Q: What does PBEsol+SOC give for CoAuSr2Si2 [P-4m2] (remark: not the ground state)?
A: The density of states within about 0.2 eV of the Fermi level is 0.683 states/eV per atom, the largest spin moment on one atom is 1.043 μB and the largest orbital moment on one atom, in size is 0.087 μB.

Q: What does MACE-MPA-0 (machine-learned potential) give for Ru4Sr2Si3Ge [Amm2] (pressure: 5 GPa) (remark: without LO-TO splitting)?
A: The highest zone-center phonon is 363 cm⁻¹.